Crystal, Symmetry, Theory, Result
Li2SrAsH, Cmcm, hybrid DFT (HSE06), formation energy -0.85 eV per atom
InAl3As2P2, Pmm2, GFN1-xTB (tight binding), volume 22.6 Å³ per atom